{"compound": "RuIr3", "space_group": "Pm-3m", "method": "r²SCAN", "average volume per atom [Å3/atom]": 14.1}
{"compound": "TlAgCdS2", "space_group": "P2/c", "method": "HLE17", "computed band gap Eg [eV]": 2.06}
{"compound": "SrAg2SeTe", "space_group": "P3m1", "method": "GGA-PBEsol", "remark": "doubtful: the gap is so narrow that the bands may be inverted", "conduction-band effective mass [mₑ]": 0.07}
{"compound": "Pb2CdS3", "space_group": "I4/mmm", "system": "(110)-plane biaxial strain: +1%", "method": "GGA-PBEsol", "strain-induced change in total energy [meV atom⁻¹]": 1.852, "average in-plane stress (tensile positive) [GPa]": 1.329}